With DFT-PBE, we obtain for MnCoAsP7 (Cc, no. 9) a volume of 15.3 Å³ per atom.
Calculations on SbSe2 (P6_3/mmc, no. 194) with r²SCAN+rVV10 (remark: doubtful: it includes the strain energy of another functional's geometry) yield a formation energy of 0.02 eV per atom.
With r²SCAN+D3(BJ), we obtain for gallium oxybromide (Pmmn, no. 59) (remark: doubtful) a hole mass (harmonic mean over directions) of 1.257 m_e.
With DFT-PBEsol, we obtain for Fe5Pt2 (C2/m, no. 12) (fixed Fe5Co2 cell) a density of states within about 0.2 eV of the Fermi level of 1.138 states/eV per atom, a spin polarisation near the Fermi level of 2.18 % and a largest spin moment on one atom of 2.337 μB.